Calculations on the reaction 1/2 I2(g) → I(surface) on clean Cu(111) surface after uptake of 4.6 I atoms/nm² (0.66 nm² surface cell) with rev-vdW-DF2//r²SCAN+rVV10 (remark: r2SCAN+rVV10 missed its lab check) yield an average reaction energy from zero to this coverage of -1.73 eV and a mean ΔE$_{rxn}$ from 1.5 nm⁻² up to this coverage of -1.74 eV. With rev-vdW-DF2//r²SCAN+rVV10, we obtain for the reaction OH(surface) + HF(g) → F(surface) + H2O(g) on Si(100)-(2×1) with one OH and one H on each dimer, all OH on the same side of the dimer row, after replacing 1.7 OH per nm² by F (1.18 nm² surface cell) (remark: r2SCAN+rVV10 missed its lab check on metals) an average reaction energy from zero to this coverage of -0.34 eV and a mean ΔE$_{rxn}$ from 0.8 nm⁻² up to this coverage of -0.35 eV. With r²SCAN+rVV10, we obtain for the reaction 1/2 Br2(g) → Br(surface) on initially bare Al(111), after adsorbing 4.8 Br per nm² (0.83 nm² cell) (remark: this method missed its lab check; a rebuilt layer, which a real surface needn't reach) an average reaction energy from zero to this coverage of -1.89 eV and a mean ΔE$_{rxn}$ from 3.6 nm⁻² up to this coverage of -2.02 eV. With r²SCAN+rVV10, we obtain for the reaction NH2(surface) + 1/2 F2(g) → F(surface) + 1/2 N2(g) + H2(g) on restructured amorphous Si$_{3}$N$_{4}$ surface bearing NH$_{2}$ and NH following exchange of 0.9 NH$_{2}$ per nm² for fluorine (1.16 nm² surface cell) (remark: not checked against measurements; its edge-sharing tetrahedra may be unusually reactive; one patch of a glass that a learned potential made) an average reaction energy from zero to this coverage of -2.91 eV. With rev-vdW-DF2//r²SCAN+rVV10, we obtain for the reaction HCl(g) → HCl(surface, split or whole) on HCl-exposed a-HfO$_{2}$ (initially 6.7 OH/nm²), HCl uptake 5.0 nm⁻² (1.20 nm² surface cell) (remark: not checked against measurements; a rebuilt layer, which a real surface needn't reach; one patch of a glass that a learned potential made) an average reaction energy from zero to this coverage of -1.10 eV and a mean ΔE$_{rxn}$ from 3.3 nm⁻² up to this coverage of -0.74 eV. Calculations on the reaction N(surface) + 3 HBr(g) → 3 Br(surface) + NH3(g) on initially bare AlN(10-10), after replacing 4.3 N per nm² by 3 Br each (0.93 nm² cell) with HSE06//r²SCAN+rVV10 (remark: not checked against measurements; a rebuilt layer, which a real surface needn't reach) yield an average reaction energy from zero to this coverage of -2.78 eV and a mean ΔE$_{rxn}$ from 3.2 nm⁻² up to this coverage of -1.03 eV. With r²SCAN+rVV10, we obtain for the reaction Br(g) → Br(surface) on initially bare Si0.5Ge0.5(100), with buckled dimers (p(2×2)), after adsorbing 6.5 Br per nm² (1.23 nm² cell) (remark: this method missed its lab check on metals; one random arrangement of the alloy) an average reaction energy from zero to this coverage of -3.37 eV.